Calculations on a Cl-for-O substitution (Cl_O) in Zn4B6O13 (I-43m) (2a site (0, 0, 0), most favorable growth conditions for the defect) with r2SCAN with HSE06 band edges (remark: further charges may be stable) yield a formation energy with Fermi level in mid gap of 0.57 eV.
Calculations on FeRh5Al4 (P4/mmm) with r2SCAN+SOC yield an orbital moments (spins along c, Fe) of 0.050 μB and an orbital moments (spins along a, Fe) of 0.052 μB.
Calculations on SrIrF6 (Fm-3m) with r2SCAN yield a sizes of spin moments (with spin-orbit coupling, Ir) of 0.00 μB and a net spin moment (with spin-orbit coupling) of 0.01 μB per formula unit.
Calculations on interstitial C in amorphous TeO2 with HSE06 (remark: this method failed its lab check; a learned potential made the glass) yield a standard deviation over sites of the transition level above valence band (+3/+2) of 0.26 eV and a standard deviation over sites of the transition level above valence band (+4/+2) of 0.15 eV.
With r2SCAN+rVV10 with HSE06 band edges, we obtain for Pnma Ca2Si(011) on I-43d Bi4Ge3O12(110) (remark: this method missed its lab check) a conduction offset (film less substrate) of -0.92 eV.
Calculations on TiN(001)/Si3N4(10−10) (α-silicon nitride structure) with r2SCAN+rVV10 with HSE06 band edges yield an electron barrier of 3.29 eV.
With r2SCAN+SOC, we obtain for MnSbO2At (P21/m) a magnetic anisotropy constant of 0.17 MJ/m³ and a magnetic anisotropy energy of 0.12 meV per magnetic atom.
With HSE06+SOC, we obtain for Cu2ZrTeSeS (C2/m) a undoped carriers of each sign (300 K) of 2.3e+13 per cm³.
Calculations on the Cu 2p core level of Ca2CuO3 (Immm) (reference: copper, in space group 225) with r2SCAN (remark: Divalent Cu's line probably comes out about 2 eV too low, so even the shift's sign may be wrong) yield a binding energy from the valence band top of 932.04 eV, a binding energy shift of -0.66 eV and a screening part of the shift of -0.93 eV.
With r2SCAN, we obtain for the 193Ir Mössbauer spectrum of CaIrIn4 (Pmma) a quadrupole splitting (Ir) of -0.19 mm/s, a field gradient Vzz (Ir) of -1.21 ×10²¹ V/m² and a field gradient's asymmetry (Ir) of 0.43.
With HSE06+SOC, we obtain for Ag2BeSnTe4 (silver beryllium tin telluride) (I-42m) a hole mass of 0.19 m_e, a hole mass in the lightest direction of 0.14 m_e, a hole mass in the heaviest direction of 0.49 m_e, a hole density of states mass of 0.15 m_e and an effective density of valence states at 300 K of 1.4e+18 per cm³.
With r2SCAN+rVV10 with HSE06 band edges, we obtain for a F-for-S substitution (F_S) in CdI2-type HfS2 (growth conditions most conducive to defect formation) (remark: further charges may be stable) a formation energy with Fermi level at valence band top (charge +1) of -0.64 eV.